First-principles data

- rhombohedral TiSnPtS6 (R3), nanosheet, 4 ML: r²SCAN+rVV10 (remark: doubtful: the cells may differ in a second way, such as a distortion that only some of them made, so their differences needn't come from the stated change) electron affinity 5.7 eV
- Cs2PSe5 (P-1), neutral Se vacancy (site 5 of 5), 32-atom cell, from the pure elements: AM05 (remark: doubtful: it includes the strain energy of another functional's geometry) formation enthalpy 0.3 eV
- rhombohedral Ca2SnBiO6 (R3), neutral calcium vacancy defect (site 1 of 2), relative to the pure elements, supercell of 30 atoms: HSE06 (remark: doubtful: it includes the strain energy of another functional's geometry) formation enthalpy 6.7 eV
- monoclinic Ba3In2As4 (C2/m): SevenNet-0 (machine-learned potential) E_f -0.9 eV atom⁻¹
- cubic Y2C (Fd-3m): MS0 DOS near E_F (about ±0.4 eV) 0.699 states/eV per atom
- rhombohedral Ti4VAl2C3 (R3m), neutral titanium vacancy defect (site 3 of 4), 40 atoms per supercell: vdW-DF2 DOS near E_F (about ±0.4 eV) 0.426 states/eV per atom
- tetragonal AgVF6 (P42/mcm), neutral vanadium vacancy defect, 32 atoms per supercell: r²SCAN+D3(BJ) total spin moment per cell 1 Bohr magnetons, largest local magnetic moment (spin contribution) 0.358 Bohr magnetons
- monoclinic Au8Cu3 (C2/m), neutral hydrogen interstitial, 33 atoms per supercell: r²SCAN+SOC DOS near E_F (about ±0.4 eV) 0.284 states/eV per atom
- monoclinic Cd4HgSeTe4 (Cm): PET-MAD-S 1.6 (machine-learned potential) (remark: without LO-TO splitting) highest optical phonon frequency at Γ 177 cm-1
- tetragonal Ca3Mg2Ag (P4/mmm): optB88-vdW DOS near E_F (about ±0.4 eV) 0.768 states/eV per atom
- MgCd3Zn2S6 (P31m), (10-10) surface, 17.9 Å film: PBEsol surface energy 0.4 J/m²
- Co2Pt, (001)-oriented film, ~11 Å thick, outermost Co replaced by Rh: HSE06 magnetization M 1.3 Bohr magnetons per atom
- cubic Zn7Al (Fm-3m), mercury atom occupying an aluminum lattice site, 1-in-4 replacement: LDA (remark: doubtful: it includes the strain energy of another functional's geometry) ΔE_sub 0.6 eV
- monoclinic Cd5HgS3Te2Se (Cm): r2SCAN mean interatomic distance between tellurium and its 4 nearest neighbouring atoms 2.810 angstrom, mean interatomic distance between selenium and its 4 nearest neighbouring atoms 2.656 angstrom
- monoclinic Mo3S3SeTe2 (Cm), nanosheet, 2 ML: vdW-DF3-opt1 harmonic average of the effective mass of holes over crystal directions 2.649 m0
- ScInMnSe3 (Cmcm): PBEsol (remark: not the ground state) V/N 22 Å3/atom
- rhombohedral TiW3(0001) (R-3m), 5.5-Å-thick slab: r²SCAN+rVV10+SOC DOS near E_F (about ±0.2 eV) 1.139 states/eV per atom
- L-Mg2NF(001), 7.5-Å-thick slab: HSE06 ionization energy 4.6 eV
- pyrite-type PdN2, arsenic atom occupying a palladium lattice site, 1-in-16 replacement: r²SCAN+D3(BJ) (remark: doubtful) ΔE_sub 2.0 eV
- tetragonal K2UO4 (I4/mmm), plutonium atom occupying a uranium lattice site, 1-in-5 replacement: PBEsol+U (remark: doubtful) theoretical widest band gap in the vicinity of the Fermi level 1.728 eV
- monoclinic Mo3VS5Se3 (Pm), neutral selenium vacancy defect (site 1 of 3), 24 atoms per supercell: r2SCAN DOS near E_F (about ±0.4 eV) 0.345 states/eV per atom
- monoclinic RuCo2NiAl4 (C2), copper atom occupying a nickel lattice site, 1-in-4 replacement: r2SCAN (remark: doubtful: the cells may be in different spin or electronic states, so their differences needn't come from the stated change) degree of spin polarisation around E_F 18.17 %, total spin moment per cell 3.274 Bohr magnetons, largest local magnetic moment (spin contribution) 0.821 Bohr magnetons
- orthorhombic TiPt4(100) (Imma), 7.9-Å-thick slab: HISS (remark: doubtful: it includes the strain energy of another functional's geometry) surface energy 2.3 J/m²
- ScTi5Co6 (C2/m), Zr substituting for Ti (site 2 of 3), 1 in 10: r2SCAN DOS near E_F (about ±0.4 eV) 0.534 states/eV per atom, degree of spin polarisation around E_F 59.13 %, largest local magnetic moment (spin contribution) 1.391 Bohr magnetons